Calculated properties

## BaCu2Ge in C2/m
HISS results
density of states within about 0.4 eV of the Fermi level: 0.284 states/eV per atom

## YbPt2B in P6_222
v2-sregTM results
density of states within about 0.4 eV of the Fermi level: 0.373 states/eV per atom